Simulation summary

Calculations on Li5InO4 (P2/m) with r2SCAN yield a cell length a of 5.212 Å, a lattice parameter b of 3.230 Å, a lattice constant c of 5.413 Å, a density ρ of 3.892 g/cm^3, a ⟨d_NN⟩ of 1.944 Å and a lattice parameter β (conventional cell) of 92.03 deg.

With r2SCAN, we obtain for MgLaCuP₂ (P3m1, No. 156) (-2.4% biaxial strain in the (11-20) plane) an atomic volume of 20.0 Å³/atom.

With LDA, we obtain for Zr₄AgGa (I422, No. 97) (remark: doubtful: it includes the strain energy of another functional's geometry) an enthalpy of formation of -0.24 eV/atom.

Calculations on B3AlAsSb3 (P3m1) with PET-OMAD-S (machine-learned potential) yield a lowest zone-center optical phonon frequency (negative if imaginary) of 49.84 cm^-1.

With PBEsol, we obtain for La₂CuC (Immm, No. 71) an enthalpy of formation of -0.04 eV/atom.

With PBEsol, we obtain for famatinite InGa₃As₄ (at 3 GPa) a calculated energy band gap of 0.41 eV. As measured, In0.25Ga0.75As (alloy, F-43m) has a band gap of 1.18 eV (film, strained on GaAs, optical measurement).

Calculations on Ba₂IrH₅ (I4mm, No. 107) with PBEsol yield a G_VRH of 18.37 GPa, a Hill-averaged Young's modulus of 47.60 GPa, a C11 of 57.99 GPa, a C12 of 30.83 GPa and a C13 of 24.74 GPa.

Calculations on BaCaAg₂Te₂F₂ (P4mm, No. 99) with PBEsol yield an atomic volume of 22.0 Å³/atom.

With HSEsol, we obtain for TaNiAl (Imma) an atomic volume of 13.5 Å³/atom.

Calculations on In₂Al₃P₂Sb₃ (R3m, No. 160) with CAM-B3LYP yield a calculated minimum direct band gap of 2.913 eV.

Calculations on TaMoAu₂ (Cmmm, No. 65) (on the lattice of TaMoIr2) with PBEsol yield a density of states within about 0.2 eV of the Fermi energy of 0.912 states/eV per atom, a mean magnitude of the group velocity on the Fermi surface of 3.706 10⁵ m/s, a free-carrier plasma energy averaged over all directions of 5.724 eV and a direction-averaged resistivity scaling figure of merit (ρ_0λ) of 7.441 10⁻¹⁶ Ω m².

Calculations on CsRbSr2Bi2 (P4mm) with HSE06 yield a calculated minimum direct band gap of 1.292 eV.

With HSE06+BSE, we obtain for CsRbGa₂O₄ (I4̄, No. 82) a BSE refractive index at 589 nm of 1.869.

Calculations on Zn2SSe (Pmc21) with PET-OMat-S+D3(BJ) (machine-learned potential) yield an enthalpy of formation of -0.76 eV/atom.

With HSE06, we obtain for Ba4SeTe3 (Pmmm) (-0.8% biaxial strain in the (001) plane) a calculated energy band gap of 2.32 eV.

With HSE06, we obtain for Zr₅Ga (Cmmm, No. 65) an enthalpy of formation of -0.18 eV/atom.

Calculations on GaS (P6₃/mmc, No. 194) with r2SCAN+D3(BJ) yield a density ρ of 4.784 g/cm^3, a ⟨d_NN⟩ of 2.610 Å, a cell length a of 3.564 Å, a lattice constant c of 6.425 Å and a shortest Ga–X distance (X any atom) of 2.610 Å. As measured, GaS (hexagonal (lamellar), P63/mmc) has a density of 3.86 g/cm³.

Calculations on SnPtS₄ (P3̄m1, No. 164) with rev-vdW-DF2 yield an enthalpy of formation of -0.48 eV/atom.

With PET-OMAD-S (machine-learned potential), we obtain for Zr₃Ti₃C₄ (C2, No. 5) an enthalpy of formation of -0.67 eV/atom.

With WC, we obtain for La2PtAl3 (R-3m) (at 0.5 GPa) a density of states within about 0.2 eV of the Fermi energy of 0.550 states/eV per atom.

With TPSS, we obtain for Si₆GeC₅ (P31m, No. 157) a calculated minimum direct band gap of 1.485 eV.

Calculations on V₅RhSi₂ (P4̄m2, No. 115) with PBEsol yield an intrinsic resistivity at 300 K of 37.9 micro-ohm cm.

Calculations on T′-La2CuO4 (I4/mmm) with PBEsol+DMFT yield a largest paramagnetic-state d-shell local moment at long times of 0.152 Bohr magnetons, a maximum short-time (τ = 0) d-shell moment of 0.728 Bohr magnetons and a QP mass enhancement of 1.453.

With r2SCAN+D3(BJ), we obtain for Be₄Br₆ICl (P1, No. 1) an enthalpy of formation of -1.30 eV/atom.